Computed values

Within r2SCAN+rVV10, Er2SiAt2 (space group P-3m1) (remark: 4f levels left out) is found to have a theoretical least direct gap of 0.67 eV. Within r2SCAN+rVV10, monoclinic RuHBr₄ (space group #15) is found to have a theoretical least direct gap of 0.64 eV. orthorhombic BaYScO₄ (space group #62) was studied in HSE06, where its theoretical least direct gap equals 5.29 eV and its theoretical band gap with spin-orbit coupling equals 5.28 eV. Within GW (G₀W₀@r2SCAN), rhombohedral BiSbTe₃ (space group #160) is found to have a theoretical least direct gap of 0.66 eV, a quasiparticle weight at valence top of 0.76 and a quasiparticle weight at conduction bottom of 0.77. rhombohedral Ba₂PaAmO₆ (space group #166) was studied in HSE06, where its theoretical least direct gap equals 3.26 eV. orthorhombic RbU₃O₉ (space group #65) was studied in HSE06, where its theoretical least direct gap equals 2.81 eV. Within HSE06, tetragonal Na₂AgAsS₄ (space group #82) is found to have a theoretical least direct gap of 2.14 eV and a theoretical band gap with spin-orbit coupling of 2.13 eV. Within HSE06, ZnPtTeO6 (space group P42nm) is found to have a theoretical least direct gap of 2.21 eV, a theoretical band gap with spin-orbit coupling of 2.25 eV and a theoretical least direct gap with spin-orbit coupling of 2.29 eV.